formula  system  functional  remark  solute segregation energy, referenced to a substitutional site in bulk Cu (negative values favour segregation) [eV]
manganese solute at the Σ7 CSL symmetric tilt boundary (321)[1̄11] in fcc copper  solute on the Cu site 3.0 Å away from the interface plane, boundary area of 0.96 nm² per solute atom  DFT-r2SCAN  this method missed its lab check  -0.08